Computed values

Compound & Symmetry & Case & Functional & Remark & Magnetization M [μ_B/atom] \\
\hline
Fe1 Mn1 S3 & No. 11 & - & HSE06 & - & 1.0 \\
Cu1 O3 Si1 & No. 51 & (001)-plane biaxial strain: -2.4% & r2SCAN+D3(BJ) & not the ground state & 0.2 \\
Co1 Mo1 Ti1 W1 & No. 44 & - & SCAN+rVV10 & - & 0.3 \\
F6 Mo1 Ra1 & No. 166 & - & LAK & - & 0.2 \\